Calculated properties

HSE predicts that the B-B pair (B_Si–B_Si) in 3C-silicon carbide in F-43m, cubic (3C polytype, charge -1, spin 1/2, about Cs symmetry, nucleus: C with 1 B at 1.67 Å and 2 Si at 1.87 Å, with the most spin) has a ¹³C Fermi contact term a of 70.7 MHz, a b(¹³C) (where A∥ = a + 2b) of 53.5 MHz, an atomic spin population (Voronoi partitioning) of 0.600 electrons, a s-orbital spin population in the atom's PAW sphere of 0.020 electrons and a p-orbital spin population in the atom's PAW sphere of 0.301 electrons.

r²SCAN+rVV10 gives the reaction O-H* + Ti(OtBu)4 → O-Ti(OtBu)3* + tBuOH (first ligand exchange) on hydroxylated α-cristobalite SiO2(101) (single silanols, 4.9 OH/nm²) (A_cell = 1.63 nm²) (remark: this method missed its lab check on barriers) a reaction barrier with respect to the adsorbed initial state of 0.45 eV, a transition state energy ETS referenced to the non-interacting reactants of -0.88 eV, a transition-state energy relative to the adsorbed products of 0.17 eV and an overall barrier Eb (biggest climb from any state to a downstream state, up to and including desorption) of 0.45 eV.

DD-PBE0 on HSE06 geometries predicts that the Mo interstitial in gallium nitride (charge +3, spin 3/2, about Cs symmetry, nucleus: Ga with 4 N at 1.94 to 1.96 Å, 3.89 Å from the atom with the most spin) (remark: the isotropic part lacks core polarization) has a Fermi contact term for ⁶⁹Ga of 14.2 MHz and a dipolar hyperfine coupling T(⁶⁹Ga) (A∥ = A_iso + 2T) of 1.55 MHz.

r²SCAN+rVV10 predicts that a Cl atom (bonded to Si, and to Hf of the surface) of intact adsorbed SiMe3Cl on am-HfO2 with a surface F concentration of 6.7 at./nm² (θ = 0.84 nm⁻²) (remark: one small patch, and a learned potential made the glass; the surface is metastable, as it has a lower form) has an internuclear distance of the chlorine-silicon bond of 2.14 angstrom, an adsorbate–substrate bond distance d(Cl–Hf) of 2.87 angstrom and a vertical position with respect to the top non-H surface atom prior to adsorption of -1.1 angstrom.

r²SCAN+rVV10 gives the reaction Ge-Ge + HF → Ge-F + H-Ge of one molecule with one Ge-Ge bond in amorphous GeSe (at one 2.53 Å bond picked as typical, with the attacked Ge bonded to 2 Se and 2 Ge, and the leaving Ge to 2 Se and 2 Ge at angles of 95°, 108° and 139° to the bond, with the molecule beside it, before it reacts) (remark: a learned potential made the glass) an internuclear distance r(Ge–Ge), attacked atom to leaving atom of 2.52 angstrom, a Ge–F distance (attacked atom to the molecule's F) of 2.65 angstrom, a F(molecule)–H(transferred) distance of 0.97 angstrom and a distance between the leaving Ge and the transferred H of 3.69 angstrom.

r²SCAN with a full core hole gives an O atom (neighbours Ga at 1.90 Å (which has 4 O), Ga at 1.90 Å (4 O), Ga at 1.95 Å (4 O); 2.37 Å from the defect) at an O vacancy (charge +2; the missing O was bonded to 2 Ga and 2 Zn; nearest metals Ga at 2.2 Å, Zn at 2.4 Å, Ga at 2.4 Å, Zn at 2.7 Å and Zn at 2.8 Å) in amorphous Ga-Zn oxide (Ga:Zn = 2:1) (1 eV broadening, energy scale calibrated to ZnO's measured peak) (remark: such values missed their lab check; a learned potential made the glass) an E_onset (O K-edge, σ = 0.25 Mb) of 532.35 eV, an O K-edge absorption centroid position in the 528–548 eV window of 538.76 eV, an energy position of peak 1 of 4 in the O K-edge X-ray absorption near-edge structure of 533.6 eV, an E_peak (O K-edge XAS, 2nd of 4 peaks) of 536.9 eV, a position of the 3rd of 4 oxygen K-edge X-ray absorption peaks of 538.7 eV and an energy of the 4th of 4 peaks in the oxygen K-edge X-ray absorption spectrum of 540.7 eV.

r²SCAN+rVV10 gives the band of the rock of CH3 bonded to N (mixed with the rock of CH3 bonded to C; the lower in wavenumber of 2 such; 4 modes per cell) at the reacting site after the step Hf(NEtMe)4 → Hf(NEtMe)3* + NEtMe* on bare p(2x2) Ge(100) slab with buckled Ge–Ge dimers (1.3 nm² per periodic cell) (remark: not checked against measurements; the product may have lower forms) an IR intensity per cell from the dynamic dipole normal to the surface of 1.1 km/mol.

HSE06 ΔSCF on r²SCAN+rVV10 geometries gives a C atom (bonded to 3 H and C) of intact adsorbed BuNH2 on hydroxylated monoclinic ZrO2(-111), with 4.5 bridging OH per nm² (coverage 0.75 per nm²) (remark: not checked against measurements; a bond of the surface opens) a core-level C 1s binding-energy shift (relative to C bonded to 3 H and C in gaseous BuNH2) of -1.07 eV.

transition-state theory on PBEsol gives isolated Zr(ads) at step B (triangular microfacet) of Hf(0001) (remark: the same calculation in r2SCAN+rVV10 missed its lab check on barriers) a Γ_hop per path for step descent at 25 °C of 4.8e-13 s⁻¹, a Γ_hop per path for step descent at 100 °C of 3.7e-08 s⁻¹, a Γ_hop per path for step descent at 250 °C of 0.014 s⁻¹ and a Γ_hop per path for step descent at 400 °C of 17 s⁻¹.

r²SCAN+rVV10 predicts that a Cl atom (in AlCl2; bonded to Al) of the adsorbed product of the step AlCl3 → AlCl2* + Cl* on clean Al(111) surface (θ = 0.91 nm⁻²) (remark: the product may have lower forms) has an internuclear distance of the chlorine-aluminum bond of 2.10 angstrom and a vertical position with respect to the top non-H surface atom prior to adsorption of 3.9 angstrom.

GGA-PBEsol predicts that random substitution of aluminum by magnesium in nickel monoaluminide in Pm-3m, cubic (c = 25.0/100 per lattice site, or 50% relative to Al sites only) has a density of 5.55 g/cm³ and a volume change relative to the perfect crystal with the same number of lattice sites (uncertainty at least 0.5 percentage points) of 8.1 %.

r²SCAN+rVV10 predicts that the etch step *NH + HF(g) → F (held as an anion, near the surface but with no covalent bond to it) + *NH-H (HF splitting its H-F bond) on (10-10)-oriented AlN with one Al–NH2 bond per surface Al and one N–H bond per surface N (A_cell = 0.93 nm²) (remark: not checked against measurements; other bonds change too) has a product energy minus the sum of the isolated reactant energies of -1.13 eV.

harmonic transition-state theory on RPBE//rev-vdW-DF2 predicts that the reaction Rh(acac)* + O* → Rh(CH3C(O)CHC(CH2)O)* + OH* on Rh(100) (acac: acetylacetonate) has a log10 of the forward rate constant in site⁻¹ s⁻¹ at 200 °C and unit coverages of 2.5, a log10 of the forward rate constant in site⁻¹ s⁻¹ at 300 °C and unit coverages of 4.3, a log10 of the forward rate constant in site⁻¹ s⁻¹ at 400 °C and unit coverages of 5.6 and a log10 of the reverse rate constant in s⁻¹ at 300 °C, per site at unit coverages of 1.3.

GGA-PBEsol predicts that the band of the O-H stretch of OH bonded to Ga (one mode per cell) at the reacting site before the step O-H* + HfCl4 → O-HfCl3* + HCl on amorphous InGaZnO4 with 6.9 OH per nm² (1.2 nm² cell) (remark: not checked against measurements; one small patch, and a learned potential made the glass) has an IR intensity per cell from the dynamic dipole normal to the surface of 11 km/mol.

DD-PBE0 on HSE06 geometries gives Ta on Sn's site next to Zn on Sn's site in rutile SnO2 in P42/mnm (charge 0, spin 1/2, about Cs symmetry, nucleus: Sn with 6 O at 2.05 to 2.08 Å, 4.8 Å from the atom with the most spin, mean of 2 alike) an atomic spin population (Voronoi partitioning) of 0.000 electrons.

PBE0-D3(BJ)//ωB97X-D3(BJ) predicts that the gas-phase DEA reaction SeH(NiPr2) + e⁻ → Se(NiPr2)⁻ + H (remark: not checked against measurements) has a thermodynamic threshold (T = 0 K) of 1.29 eV.

r²SCAN+rVV10//rev-vdW-DF2 predicts that H2 on the Si-terminated PtSi(011) surface (axes b < a < c) with a precoverage of 6.3 Cl per nm² (slab cell with a surface area of 1.58 nm²) (remark: the same calculation in rev-vdW-DF2 missed its lab check on clean surfaces; an adsorbed state may be short-lived) has an adsorption energy relative to that on the clean surface (positive = destabilized) of 0.02 eV.

B3LYP-D4/C-PCM predicts that the aqueous cleavage of the Ge-O bond of GeH2(GeH3)-OH (a cluster model of germanium) by water (3 further explicit waters, in pure water, associative path) (remark: this method missed its lab check) has an increase in Gibbs energy at 25 °C across the pair of points setting the barrier in ωB97M-V of 92.9 kJ/mol.

rev-vdW-DF2 gives SiH4 on the Ni-terminated (100) surface of δ-Ni2Si (axes b < a < c) bearing 5.7 CO species per nm² (slab cell with a surface area of 1.05 nm²) (remark: this method missed its lab check on clean surfaces; the layer rearranges into a higher form than its reference, and a lower one may exist; it may split as it lands) a ΔE_ads (negative for stable adsorption) of -1.33 eV and an adsorption energy relative to that on the clean surface (positive = destabilized) of 0.37 eV.

G0W0@ωB97X-D3(BJ)//ωB97X-D3(BJ) predicts that gaseous TiCl3(acac) (name: (acetylacetonato)trichlorotitanium) (remark: not checked against measurements) has a negative of the energy of occupied level 25 relative to vacuum, counted from the highest, degenerate levels grouped of 24.0 eV, a negative of the energy of occupied level 26 relative to vacuum, counted from the highest, degenerate levels grouped of 24.4 eV, a negative of the energy of occupied level 27 relative to vacuum, counted from the highest, degenerate levels grouped of 24.8 eV, a negative of the energy of occupied level 28 relative to vacuum, counted from the highest, degenerate levels grouped of 25.7 eV and a negative of the energy of occupied level 29 relative to vacuum, counted from the highest, degenerate levels grouped of 32.5 eV.

HSE predicts that the Zr-Zr pair (Zr_Al–Zr_Al) in alpha-alumina (charge +1, spin 1/2, about D3 symmetry, nucleus: Al with 6 O at 1.84 to 1.97 Å, 3.27 Å from the atom with the most spin, mean of 6 alike) has a ²⁷Al quadrupolar coupling constant of 2.40 MHz, a η_EFG of 0.38 and an atomic spin population (Voronoi partitioning) of 0.000 electrons.

r²SCAN+rVV10 predicts that the band of the P-H stretch of PH2 bonded to Si (2 modes per cell) at the reacting site after the step PH3(g) → PH2* + H* (at the two atoms of one dimer (bare Si and bare C)) on bare Si(001)-2×1 (2.4 nm² per periodic cell) (remark: not checked against measurements; the product may have lower forms) has an IR intensity per cell from the dynamic dipole normal to the surface of 3.5 km/mol.

r²SCAN ΔSCF gives an O atom (neighbours In at 2.11 Å (which has 5 O), In at 2.17 Å (5 O), In at 2.17 Å (6 O), In at 2.18 Å (6 O)) in amorphous mixed oxide of indium, gallium and zinc in the atomic proportions 10:1:1 (defect-free, melt-quenched sample 6) (remark: not checked against measurements; a learned potential made the glass) an O 1s chemical shift in binding energy, referenced to the average of all O sites in the defect-free film of 0.31 eV.

ωB97M-V//r²SCAN+rVV10 predicts that the ligand transfer F* + SiCl2(CH3)2 → Cl* + SiFCl(CH3)2, which hands Cl to a top Ga atom (originally bonded to 3 F and 2 O) on fluorinated beta-Ga2O3(010), 11.6 F/nm² (1.37 nm² slab cell) (remark: not checked against measurements; the surface is metastable, as it has a lower form) has an energy of the most strongly bound state found relative to the separated reactants of -1.93 eV.